- a shorted capacitor of polar (Pca21) Hf0.5Zr0.5O2 (001) between Mo(110) electrodes, 8 cation planes thick, ordered alloy, bcc Mo strained to fit the film, abrupt single-domain model, polarization counted from cubic fluorite, with 1/2 F added for each outermost cation at its top interface, polarized toward the top interface: HSE06 band edges on the r2SCAN+rVV10 line-up (remark: this method missed its lab check) electron barrier (interface that the polarization points away from) 2.08 eV, electron barrier (interface that the polarization points toward) 2.17 eV, hole barrier (interface that the polarization points away from) 3.67 eV, hole barrier (interface that the polarization points toward) 3.58 eV
- short-circuited SrMoO3/PbTiO3/SrMoO3 (001) capacitor with a tetragonal P4mm film and MoO2-terminated electrodes, 17 cation planes thick, ending in PbO, cubic perovskite SrMoO3 strained to fit the film, abrupt single-domain model: TASK on r2SCAN+rVV10 geometries (remark: the same calculation in HSE06 missed its lab check; sensitive to the k-mesh; carriers spilled into the film in r2SCAN+rVV10, so barriers and fields reflect a pinned band edge, not the interface) electron barrier (interface that the polarization points away from) 0.40 eV, electron barrier (interface that the polarization points toward) -0.59 eV, hole barrier (interface that the polarization points away from) 2.10 eV, hole barrier (interface that the polarization points toward) 3.09 eV
- a shorted capacitor of tetragonal (P4mm) BaTiO3 (001) between RuO2-ended SrRuO3(001) electrodes, 17 cation planes thick, ending in BaO, at -2% biaxial strain, cubic perovskite SrRuO3 strained to fit the film, abrupt single-domain model: PBEsol on r2SCAN+rVV10 geometries (remark: the same calculation in HSE06 missed its lab check; sensitive to spin; carriers spilled into the film in r2SCAN+rVV10, so barriers and fields reflect a pinned band edge, not the interface) electron barrier (interface that the polarization points away from) 0.97 eV, electron barrier (interface that the polarization points toward) -0.19 eV, hole barrier (interface that the polarization points away from) 0.88 eV, hole barrier (interface that the polarization points toward) 2.04 eV
- short-circuited W(110)/Pca2_1-Hf0.5Zr0.5O2(001)/W(110) heterostructure, 8 cation planes thick, ordered alloy, bcc W strained to fit the film, abrupt single-domain model, polarization counted from cubic fluorite, with 1/2 N added for each outermost cation at its top interface, polarized away from the top interface: TASK on r2SCAN+rVV10 geometries (remark: the same calculation in HSE06 missed its lab check) electron barrier (interface that the polarization points away from) 2.17 eV, electron barrier (interface that the polarization points toward) 2.28 eV, hole barrier (interface that the polarization points away from) 3.18 eV, hole barrier (interface that the polarization points toward) 3.07 eV
- wurtzite AlN(0001) capacitor with shorted VN(110) electrodes, 8 cation planes thick, rock-salt VN strained to fit the film, abrupt single-domain model: LDA on r2SCAN+rVV10 geometries (remark: the same calculation in HSE06 missed its lab check; the electrode is strained by up to 7.3%; an electrode reconstructed) electron barrier (interface that the polarization points away from) 2.66 eV, electron barrier (interface that the polarization points toward) 2.21 eV, hole barrier (interface that the polarization points away from) 1.64 eV, hole barrier (interface that the polarization points toward) 2.10 eV
- a shorted capacitor of tetragonal (P4mm) BaTiO3 (001) between Pt(001) electrodes, 9 cation planes thick, ending in BaO, fcc Pt strained to fit the film, abrupt single-domain model: TASK on r2SCAN+rVV10 geometries (remark: the same calculation in HSE06 missed its lab check; the film is so thin that its interfaces distort its middle) electron barrier (interface that the polarization points away from) 0.78 eV, electron barrier (interface that the polarization points toward) 1.07 eV, hole barrier (interface that the polarization points away from) 1.86 eV, hole barrier (interface that the polarization points toward) 1.57 eV
- short-circuited Ru(0001)/Pca2_1-Hf0.5Zr0.5O2(111)/Ru(0001) heterostructure, 6 cation planes thick, ordered alloy, hcp Ru strained to fit the film, abrupt single-domain model, polarization counted from cubic fluorite: HSE06 band edges on the r2SCAN+rVV10 line-up (remark: this method missed its lab check) electron barrier (interface that the polarization points away from) 2.24 eV, electron barrier (interface that the polarization points toward) 2.45 eV, hole barrier (interface that the polarization points away from) 3.50 eV, hole barrier (interface that the polarization points toward) 3.29 eV
- a shorted capacitor of tetragonal (P4mm) BaTiO3 (001) between Co-ended CoAl(001) electrodes, 16 cation planes thick, ending in TiO2 below and BaO above, CsCl-type CoAl strained to fit the film, abrupt single-domain model, polarized away from the top interface: HSE06 band edges on the r2SCAN+rVV10 line-up (remark: this method missed its lab check; sensitive to spin; carriers spilled into the film in r2SCAN+rVV10, so barriers and fields reflect a pinned band edge, not the interface) electron barrier (interface that the polarization points away from) 0.92 eV, electron barrier (interface that the polarization points toward) 0.33 eV, hole barrier (interface that the polarization points away from) 2.40 eV, hole barrier (interface that the polarization points toward) 2.99 eV
- wurtzite Al0.67Sc0.33N(0001) film sandwiched between two Pt(111) electrodes under short-circuit boundary conditions, 8 cation planes thick, ordered alloy with zigzag chains of the rarer cation, fcc Pt strained to fit the film, abrupt single-domain model, with 1/3 N added for each outermost cation at its top interface, polarized away from the top interface: HSE06 band edges on the r2SCAN+rVV10 line-up (remark: this method missed its lab check) electron barrier (interface that the polarization points away from) 2.61 eV, electron barrier (interface that the polarization points toward) 2.47 eV, hole barrier (interface that the polarization points away from) 1.59 eV, hole barrier (interface that the polarization points toward) 1.73 eV
- short-circuited V(001)/BaTiO3(001)/V(001) capacitor with a tetragonal P4mm film, 16 cation planes thick, ending in TiO2 below and BaO above, bcc V strained to fit the film, abrupt single-domain model, polarized away from the top interface, reached by spontaneous reversal from the opposite polarity: PBEsol on r2SCAN+rVV10 geometries (remark: the same calculation in HSE06 missed its lab check; the electrode is strained by up to 5.9%; carriers spilled into the film in r2SCAN+rVV10, so barriers and fields reflect a pinned band edge, not the interface) electron barrier (interface that the polarization points away from) -0.46 eV, electron barrier (interface that the polarization points toward) -0.05 eV, hole barrier (interface that the polarization points away from) 2.29 eV, hole barrier (interface that the polarization points toward) 1.88 eV
- short-circuited Pt(001)/PbTiO3(001)/Pt(001) capacitor with a tetragonal P4mm film, 17 cation planes thick, ending in PbO, at -3% biaxial strain, fcc Pt strained to fit the film, abrupt single-domain model: LDA on r2SCAN+rVV10 geometries (remark: the same calculation in HSE06 missed its lab check; a band edge may be pinned at the Fermi level) electron barrier (interface that the polarization points away from) 1.41 eV, electron barrier (interface that the polarization points toward) 0.67 eV, hole barrier (interface that the polarization points away from) 0.26 eV, hole barrier (interface that the polarization points toward) 1.00 eV
- polar o-phase (Pca21) Hf0.5Zr0.5O2(001) with CoSi2(110) top and bottom contacts shorted together, 8 cation planes thick, ordered alloy, fluorite-type CoSi2 strained to fit the film, abrupt single-domain model, polarization counted from cubic fluorite: LDA on r2SCAN+rVV10 geometries (remark: the same calculation in HSE06 missed its lab check) electron barrier (interface that the polarization points away from) 1.32 eV, electron barrier (interface that the polarization points toward) 1.42 eV, hole barrier (interface that the polarization points away from) 2.71 eV, hole barrier (interface that the polarization points toward) 2.61 eV